Computed values

SG4 predicts that hexagonal LaPt4Zn (space group P-6m2, #187) has a formation energy of -0.74 eV/atom.